HgAl2SiO6 (No. 164) by optB88-vdW => computed smallest direct gap 0.265 eV
NaYAsBr (No. 160), 4 GPa by GW (G₀W₀@PBE) => computed smallest direct gap 2.812 eV
Sr2SnGeF8 (No. 99), constrained to the Ba2SnGeF8 lattice by LDA => computed smallest direct gap 3.845 eV
matlockite-type PbFBr, constrained to the PbFCl lattice by WC => computed smallest direct gap 2.432 eV